Computed values

formula; symmetry; system; method; remark; result
cation-codoped polar orthorhombic Hf₀.₅Zr₀.₅O₂ containing Y (6.25% of cation sites) and P (6.25% of cation sites); -; zero stress, single Hf₁₄Zr₁₄Y₂P₂O₆₄ SQS, lowest-energy unconstrained switching path found, 32 f.u. reversed; LDA; "not checked against measurements; may be too low"; switching barrier 96.6 meV per formula unit
LaF₃(0001) facet; -; reaction La(SCH3)2* + F* + CH3SH(g) → La(SCH3)3* + HF(g) at a top La atom (originally bonded to 9 F), 1.33 nm^2 surface supercell; ωB97M-V//r2SCAN+rVV10; not checked against measurements; reaction energy of the ligand's uptake 0.73 eV
polar o-phase (Pca21) ZrO₂ containing uncompensated O vacancies at a site concentration of 3.12%; -; (111) thin film, ε_biaxial = +2%, Zr₃₂O₆₂ supercell, coherent switching via Pbcm with oxygen passing through the cation layers; r2SCAN+rVV10; "this method missed its lab check; real films switch at far lower fields"; "intrinsic coercive field from the path's steepest slope (forward) 14.1 MV/cm; intrinsic coercive field from the path's steepest slope (backward) 13.8 MV/cm"
gas-phase DEA pathway from Sn(GeH₃)Cl₃ to the fragment anion GeH₃⁻ and its neutral counterpart SnCl₃; -; -; CCSD(T)//ωB97X-D3(BJ); not checked against measurements; thermochemical threshold energy at 0 K 1.10 eV
the aqueous cleavage of the Si-Si bond of SiF3-SiH2F (a cluster model of silicon) by OH⁻; -; 3 further explicit waters, etchant at 1 mol/L, associative path; PBE0-D3(BJ)/SMD//B3LYP-D4; this method missed its lab check; "Gibbs energy of the first intermediate relative to the separated reactants (adduct, 25 °C) -80.8 kJ/mol; Gibbs energy of the second transition state relative to the separated reactants (Si-Si breaks, 25 °C) -1.8 kJ/mol; Gibbs energy of the second intermediate relative to the separated reactants (with the bond broken and a new group on the center, 25 °C) -19.4 kJ/mol; Gibbs energy of the third transition state relative to the separated reactants (2 H transfers, 25 °C) -17.7 kJ/mol; Gibbs energy of the product complex relative to the separated reactants (25 °C) -177.1 kJ/mol"
Si2N2O; -; recoiling Si atom, sinoite structure, axes c < b < a, bonded to 3 N and 1 O, 200-atom cell at 0 K, kicked along [0.4 -1 0.14], 32° from pointing at a bonded neighbour, on a line that passes 0.5 Å from the Si atom 3.0 Å ahead, one trajectory after a recoil of 56.3 eV; RPBE on r2SCAN geometries; not checked against measurements; potential energy over the perfect crystal's (at the trajectory's highest frame) 40.60 eV
the reaction Si2H6* → 2 SiH3* on Co/Si-terminated CoSi(100) precovered with 3.4 CO per nm²; -; 1.17 nm² cell; harmonic transition-state theory on optB88-vdW//rev-vdW-DF2; the same calculation in rev-vdW-DF2 missed its lab check on clean surfaces' barriers; "log10 of the backward rate constant in s⁻¹ (300 °C, per site at unit coverages) 6.0; log10 of the reaction probability per collision from the gas (300 °C, if the layer doesn't block it) 0.0"
OH-covered a-SiO₂ with 4.1 OH sites per nm²; -; "reaction O-H* + O-GeBr3* → (O)2GeBr2* + HBr (later ligand exchange; following O-H* + GeBr4 → O-GeBr3* + HBr; the grafted Ge is bonded to one O of the surface), slab area 1.45 nm² per cell"; HSE06-D3(BJ)//r2SCAN+rVV10; one patch of a glass that a learned potential made; "calculated gap of the thin slab with its surface states (before the step) 5.29 eV; highest occupied level of the slab (before the step, relative to vacuum) -8.74 eV; lowest unoccupied level of the slab (before the step, relative to vacuum) -3.45 eV; calculated gap of the thin slab with its surface states (at the transition state) 4.00 eV; calculated gap of the thin slab with its surface states (after the step, with any gaseous product gone) 5.81 eV; highest occupied level of the slab (after the step, with any gaseous product gone, relative to vacuum) -8.80 eV"
glassy Al₃O₃N; -; reaction Al-O + NH3 → Al-NH2 + H-O of one molecule with one Al-O bond, at one Al–O bond (1.98 Å) chosen for its low-lying transition state, where the attacked Al has 4 O and 1 N neighbors and the leaving O has 3 Al, at 89° and 138° to the bond; rev-vdW-DF2 on r2SCAN+rVV10 geometries; "barely checked against measurements; a learned potential made the glass; other bonds change too; probably about 0.2 eV too low, to judge by coupled cluster on molecules; the search is unsure in glasses with a metal; the attacked bond doesn't fully break; a higher saddle may lie on the way"; transition-state energy (relative to the free gas and the empty glass) 1.30 eV
Sn_i in amorphous ZrB₂; -; inserted into the largest voids, then relaxed, average over sites; r2SCAN; a learned potential made the glass; "Bader charge of Sn (at rest) -0.27 e; Bader volume of Sn (at rest) 21.3 Å³; magnetic moment of Sn (at rest) 0 μB; distance from Sn to its nearest atom (at rest) 2.35 Å"
dinickel silicide; Pnma; solute Mo atoms, chemical-potential range limited by precipitation of the pure elements or by vacancies forming spontaneously, without other compounds as competing phases; r2SCAN; this method missed its lab check; "equilibrium activation energy of diffusion by Ni vacancies, from its most stable site (Ni-rich) 2.85 eV; equilibrium activation energy of diffusion by Ni vacancies, from its most stable site (Si-rich) 2.06 eV"
Si-Si bond of SiHF-Si on an edge of an H-terminated ten-atom silicon cluster (a (100) surface model), oxidized by peroxyacetic acid in the presence of HF in water; -; extra explicit H2O: 3, etchant: 1 M and preassociated, oxidation: multistep; LC-ωPBE-D3(BJ)/SMD//B3LYP-D4; "this method missed its lab check; the change with temperature is unreliable"; log10 of the Eyring rate per bond in s⁻¹ (80 °C, 1 mol/L of preassociated etchant) -2.0
a-GaZnO (Ga:Zn = 1:2); -; "O atom (of a hydroxyl; neighbours Ga at 1.90 Å (which has 4 O), Ga at 2.24 Å (5 O), Zn at 2.28 Å (4 O); H at 0.979 Å; 0.98 Å from the defect) at interstitial H (charge +1; as a hydroxyl; nearest metals Ga at 2.4 Å, Zn at 2.5 Å, Zn at 2.5 Å, Zn at 2.7 Å and Zn at 2.7 Å)"; r2SCAN; "not checked against measurements; a learned potential made the glass; includes a lasting rearrangement of the glass; without the cell's charged background, about 0.2 eV higher per unit of positive charge; with the core hole its sign may differ"; "initial-state O 1s binding-energy shift (relative to its element's mean in the defect-free film) 0.81 eV; initial-state O 1s binding-energy shift (relative to the same atom without the defect) 0.93 eV"
gaseous CFBr2; -; name: dibromofluoromethyl radical; binary-encounter-Bethe (BEB) theory on G0W0 levels//ωB97X-D3(BJ); not checked against measurements; "total electron-impact ionization cross section at 10 eV 0.0649 Å²; total electron-impact ionization cross section at 12 eV 0.386 Å²; total electron-impact ionization cross section at 15 eV 1.86 Å²; total electron-impact ionization cross section at 20 eV 4.26 Å²; total electron-impact ionization cross section at 30 eV 7.61 Å²; total electron-impact ionization cross section at 50 eV 10.3 Å²"
the reaction AlH(CH3)2* → Al(CH3)2* + H* on Al/Ni-terminated NiAl(110) precovered with 2.4 acac per nm²; -; 1.64 nm² cell, acac: acetylacetonate; rev-vdW-DF2; this method missed its lab check on clean surfaces' barriers; energy of the transition state relative to the gas-phase reactant -1.58 eV
beryllium- and tin-codoped wurtzite AlN, with 12.5% and 12.5% of cation sites occupied, respectively; -; zero stress, single Al₃₆Be₆Sn₆N₄₈ SQS, lowest-energy unconstrained switching path found, 48 f.u. reversed; HSE06 on r2SCAN+rVV10 geometries; -; calculated band gap (at the transition state) 3.26 eV